First-principles data

- CoSi2 in Fm-3m, free-standing 0.38 nm thick (110) film, conduction along [1-10] at 300 K, 2 atomic planes thick: r2SCAN meta-GGA (remark: not checked against measurements) ballistic conductance per unit width 4.05 G₀/nm, G_ballistic/A 0.835 ×10¹⁵ S/m², conductance per unit cross section relative to bulk in the ballistic limit 1.04, (σ/τ)/(σ/τ)_bulk at equal constant τ 0.688
- β-Si3N4(0001) with 6.0 NH2 and 6.0 NH per nm², N atom (in F5H5HfN3W; bonded to W and Hf; accepting an H bond from N) of the adsorbed product of the step Hf-N-H* + WF6 → Hf-N-WF5* + HF (earlier: HfCl4 binds at N-H and loses Cl as HCl, then NH3 replaces the grafted group's Cl with NH2, releasing HCl (three times)), coverage 0.67 per nm²: HSE06 ΔSCF on r2SCAN+rVV10 geometries (remark: not checked against measurements; the product may have lower forms) shift in N 1s core ionisation energy relative to nitrogen attached to 3 H in NH3 gas -4.85 eV
- onefold-coordinated O atom bonded to a single Hf near the interface of amorphous HfO2 on monolayer WS2, a-HfO2 side of interface 1, d = 2.0 Å: TASK (remark: one site in one model; the same calculation in HSE06 missed its lab check) effective electron correlation energy, U_eff, of the defect in charge state 0 0.24 eV
- elementary step c-(CH2CHCHCHCHCH)* → C6H6* + H* over Ru(10-15): harmonic transition-state theory on optB88-vdW//rev-vdW-DF2 (remark: the same calculation in rev-vdW-DF2 missed its lab check on barriers) log10 of the forward rate coefficient in s⁻¹ at 200 °C 9.5, log10 of the forward rate coefficient in s⁻¹ at 300 °C 10.0, log10 of the forward rate coefficient in s⁻¹ at 400 °C 10.5, common logarithm of the rate constant of the back reaction in s⁻¹ per site, at 300 °C and unit coverages 4.3